Simulation summary

Bi₂O₂Te (I4/mmm, No. 139), Te-site Si (SiTe), 1/5 substitution by r2SCAN => substitution energy 2.64 eV
Y₃Si₂ (P4/mbm, No. 127), Y-site Gd (GdY) (4-fold site), 1/18 substitution by PET-OMat-S (machine-learned potential) => substitution energy 0.16 eV
Zn₅YMg₇ (C2, No. 5), Zn-site Ga (GaZn) (12-fold site), 1/10 substitution by LDA (remark: doubtful: it includes the strain energy of another functional's geometry) => substitution energy -0.28 eV
Ni3N (P6322), Mn substituting for Ni, 1 in 18 by r2SCAN+rVV10 (remark: doubtful: it includes the strain energy of another functional's geometry) => substitution energy -0.68 eV
PtWNb₁₄ (Cmmm, No. 65), Nb-site Mo (MoNb) (site 3 of 6), 1/28 substitution by PBEsol => substitution energy -0.19 eV
A15 Mo₃Si (Pm3̄n, No. 223), Si-site In (InSi), 1/8 substitution by PBEsol => substitution energy 2.14 eV
GaSrSi (P6̄m2, No. 187), Ga-site Zn (ZnGa), 1/8 substitution by r2SCAN => substitution energy -0.09 eV
ZnLaC (C2/m, No. 12), Zn-site Mg (MgZn), 1/8 substitution by r2SCAN => substitution energy 0.71 eV
CaV2O5 (Pmmn), Ta substituting for V, 1 in 8 by HSE06 (remark: doubtful: the run may have ended in a false, metastable or unconverged electronic or spin state) => substitution energy 0.71 eV
GaMn₈Ti₃ (P3m1, No. 156), Ti-site Mg (MgTi) (next to 12 Mn and 4 Ti), 1/9 substitution by HSE06 (remark: doubtful: the cells may differ in a second way, such as a distortion that only some of them made, so their differences needn't come from the stated change) => substitution energy 0.93 eV
Li3RhH4 (Cmcm), Co substituting for Rh, 1 in 8 by HSE06 => substitution energy 1.67 eV
Cd2Hg2SeTe3 (P-4m2), Ga substituting for Hg, 1 in 8 by PBEsol+D3(BJ) (remark: doubtful: it includes the strain energy of another functional's geometry) => substitution energy 0.14 eV
W₂VCN₂ (P6̄m2, No. 187), W-site Mo (Mo_W), 1/8 substitution by HSE06 => substitution energy -0.18 eV
Ni₄YbB (P6/mmm, No. 191), Ni-site Pd (PdNi) (6-fold site), 1/24 substitution by SOGGA (remark: doubtful: it includes the strain energy of another functional's geometry) => substitution energy -0.43 eV
NiCo₂FeSe₆ (R3, No. 146), Co-site Pt (PtCo) (site 2 of 2), 1/6 substitution by r2SCAN-L (remark: doubtful: it includes the strain energy of another functional's geometry) => substitution energy 0.24 eV
Pt₃Ta₂S₂Se₈ (P1̄, No. 2), Ta-site Nb (NbTa), 1/4 substitution by HSE06+D3(BJ) => substitution energy -0.17 eV
SnZnCu₂SSe₃ (P1, No. 1), S-site P (PS), 1/4 substitution by SevenNet-l3i5 (machine-learned potential) => substitution energy 0.92 eV
elpasolite AlNaRb₂F₆ (Fm3̄m, No. 225), Al-site As (AsAl), 1/4 substitution by HSE06 (remark: doubtful: it includes the strain energy of another functional's geometry) => substitution energy 7.51 eV
AgAuS2 (P-1), Cd substituting for Ag, 1 in 9 by HSE06 (remark: doubtful: it includes the strain energy of another functional's geometry) => substitution energy -0.22 eV
A15-type V₃Ge, vanadium-site Si (Si_V), 1/24 substitution by r2SCAN => substitution energy 0.06 eV
CrSnO2 (P63/mmc), Sb substituting for Sn, 1 in 8 by r2SCAN => substitution energy 0.47 eV
Co2FeAl (Fm-3m), Cu substituting for Co, 1 in 16 by PBEsol => substitution energy 0.83 eV
Sc₄SiS₃ (I4/mmm, No. 139), S-site Se (SeS) (site 1 of 2), 1/12 substitution by HSE06 => substitution energy 0.55 eV
Al₂In₃P₃Sb₂ (Cm, No. 8), P-site Ge (GeP) (site 3 of 3), 1/9 substitution by r2SCAN-L (remark: doubtful: it includes the strain energy of another functional's geometry) => substitution energy 1.41 eV
Sn₃Ti₅ (P6₃/mcm, No. 193), Sn-site Pb (PbSn), 1/12 substitution by HSE06 => substitution energy 0.84 eV
NbAu3 (P4/mmm), Ag substituting for Au (next to 8 Au and 4 Nb), 1 in 24 by PBEsol => substitution energy 0.38 eV
In₃P₂Sb (Cm, No. 8), In-site Cd (CdIn) (site 6 of 6), 1/18 substitution by rMS-RPBEl (remark: doubtful: it includes the strain energy of another functional's geometry) => substitution energy 0.49 eV
Al₃Ni (Pmmm, No. 47), Ni-site Cu (CuNi), 1/8 substitution by PBEsol (remark: doubtful) => substitution energy 0.79 eV
Y5Pd4In (P4/mmm), La substituting for Y (14-fold site), 1 in 20 by PBEsol => substitution energy 0.37 eV
PtSn₂VSe₈ (P2/m, No. 10), Se-site Cl (Cl_Se) (next to 1 Pt and 2 Sn), 1/16 substitution by rVV10 => substitution energy -1.08 eV
stannite Cu2HgSnSe4 (I-42m), Mg substituting for Sn, 1 in 4 by r2SCAN-L => substitution energy -1.13 eV
AlY₂Mg (P4/mmm, No. 123), Al-site Sn (SnAl), 1/8 substitution by HSE06 => substitution energy -0.80 eV